r2SCAN+rVV10 gives a 6-atom Bi cluster on a single sheet of h-BN (lowest in energy among the flat-lying isomers) (remark: the flat form may be barely stable, or a saddle) a minimum Bi-Bi interatomic distance in the cluster of 2.83 Å, a shortest distance to a surface N atom of 3.74 Å, a cluster net charge from Bader analysis of 0.12 e, a cluster net spin magnetic moment from Hirshfeld analysis of 1.8 Bohr magnetons and a cluster adhesion energy referenced to the unrelaxed gas-phase cluster in its supported shape (positive means bound) of 0.96 eV.

r2SCAN+rVV10 predicts that PH3 adsorption on fluorinated bixbyite Y2O3(111), bridging F coverage 3.1 nm⁻² (associative (non-dissociative) adsorption at 0.52 nm⁻²) has a shortest P-Y bond length between adsorbate and surface of 3.08 Å and a largest P-H bond length change upon adsorption of -0.009 Å.